With PBEsol, we obtain for CuK2Sb [Cmcm] ((001) biaxial strain, ε = +1%) a hole mass (harmonic mean over directions) of 1.321 m_e.
Calculations on Ga5P4Sb [I-4] with PBEsol yield a hole mass (harmonic mean over directions) of 0.177 m_e.